Computed values

(-111) facet of monoclinic HfO2 hydroxylated to 2.3 terminal and 2.3 bridging OH sites per nm², band of the bend of OH bonded to two Hf (the 4th highest in wavenumber of 7 such; one mode per cell) at the reacting site before the step O-H* + O-Hf(OH)3* → (O)2Hf(OH)2* + H2O (earlier: HfCl4 binds at O-H and loses Cl as HCl, then H2O replaces the grafted group's Cl with OH, releasing HCl (three times)), 1.3 nm² cell
functional: rev-vdW-DF2
remark: such values missed their lab check in r2SCAN+rVV10
ν̃_harm: 738 cm-1

(1-102)-oriented α-Al2O3 with a hydroxylated surface (4.1 terminal and 4.1 bridging OH sites/nm²), band of the bend of OH bonded to three Al (the highest in wavenumber of 4 such; 3 modes per cell) at the reacting site after the step O-H* + HfCl4 → O-HfCl3* + HCl, 1.2 nm² cell
functional: r²SCAN+rVV10
remark: such values missed their lab check in r2SCAN+rVV10; the product may have lower forms
ω_harm (intensity-weighted mean): 1225 cm-1
harmonic wavenumber ν̃ of the deuterated analogue (D instead of H): 898 cm-1

2H-WS2 [P63/mmc], C on S's site next to Mo on W's site, 2H polytype, at the measured lattice, charge 0, Cs symmetry, local vibrational mode: the 3rd highest of 5, mainly a stretch of Mo-C
functional: PBEsol
ν_harm: 620 cm-1

α-cristobalite SiO2(101) with a single-silanol density of 4.9 nm⁻², band of the rock of CH3 bonded to O (2 modes per cell) at the reacting site after the step O-HfCl3* + MeOH → O-HfCl2(OMe)* + HCl (earlier: HfCl4 binds at O-H and loses Cl as HCl), 1.6 nm² cell
functional: PBEsol
remark: such values missed their lab check in r2SCAN+rVV10; the product may have lower forms
ω_harm (intensity-weighted mean): 1139 cm-1

wurtzite AlN [P63mc], vacant N site next to interstitial H, charge -2, Cs symmetry, local vibrational mode: the highest of 3
functional: HSE06 at r²SCAN's lattice
ν_harm: 2092 cm-1

pristine Si(001)(2×1), gain peak (mostly the scissor of PH2 bonded to Si) in the infrared difference spectrum (after less before, reacting groups only, field normal to the surface, 20 cm-1 line width) of the step PH3(g) → PH2* + H* (at the two atoms of one dimer (bare Si and bare Si)), 2.4 nm² cell
functional: r²SCAN+rVV10
remark: the product may have lower forms
ν̃_harm: 1075 cm-1

bare Ge(100), with buckled dimers (p(2×2)), band of the umbrella of CH3 bonded to N (2 modes per cell) at the reacting site after the step SiMe3(NMe2) → SiMe3* + NMe2*, 1.3 nm² cell
functional: r²SCAN+rVV10
remark: the product may have lower forms
ω_harm (intensity-weighted mean): 1437 cm-1
harmonic wavenumber ν̃ of the deuterated analogue (D instead of H): 1042 cm-1

cubic GaAs, Be-on-Ga substitution next to a vacant As site, charge 0, Cs symmetry, local vibrational mode: the highest of 3
functional: r2SCAN
ν_harm: 560 cm-1
ω_harm (64-site cell, 1 k-point): 563 cm-1